First-principles data

Crystal & Space group & System & Functional & Result \\
\hline
(100)-oriented Ga5NP4 surface & Imm2 & 3.7 Å film & DFT (PBEsol) & computed band gap 2.02 eV \\
Ti3Ta2Ge3 & P63/mcm & - & DFT-LDA & density of states within about 0.4 eV of the Fermi level 0.748 states/eV per atom \\
(100)-oriented Ga3N2P surface & C2 & 5.1 Å film & HSE06 hybrid DFT & computed band gap 2.11 eV \\
SrIrRh2Ga4 & R-3m & - & r2SCAN meta-GGA & formation energy -0.61 eV per atom \\